First-principles data

Within r²SCAN with semicore states, a Zn atom (bonded to 4 O at 1.92 to 2.09 Å) in low-density amorphous InGaZnO4 (5.24 g/cm³) (quenched, defect-free, sample ID 4) (remark: such values missed their lab check; a learned potential made the glass) is found to have a ⁶⁷Zn quadrupolar coupling constant C_Q of 20.9 MHz.